First-principles data

1. orthorhombic WSiGe (Cmmm): r²SCAN density of states within about 0.4 eV of the Fermi level 0.160 states/eV per atom
2. CaAuAgIn (F-43m), (110) surface, 4.9 Å film: r²SCAN+rVV10 work function 3.2 eV
3. monoclinic BaAs2 (Pc): BEEF-vdW computed widest gap near the Fermi level 0.466 eV, computed gap between filled and empty levels 0.466 eV
4. monoclinic GaAl3B2P6 (C2), Ge_P (next to 2 Al and 2 B), sublattice concentration 1/18: CAM-B3LYP computed gap between filled and empty levels 2.937 eV, net spin moment of the cell 1 μB, largest spin moment on one atom 0.173 μB
5. monoclinic MnAsSe4 (C2/m): LDA (remark: doubtful: it includes the strain energy of another functional's geometry) energy of formation -0.2 eV per atom
6. tetragonal La3GeN(1 0 0) slab (P4/mbm), film thickness 3.5 Å: PBEsol surface energy 1.0 J/m²
7. monoclinic K2CN2(1 0 0) slab (C2/m), film thickness 10.9 Å: PBEsol+D3(BJ) computed band gap 2.0 eV
8. tetragonal Hf2IrSi2 (P4/mbm): PBEsol (remark: doubtful: two programs disagree under PBEsol) extinction coefficient at 589 nm 2.326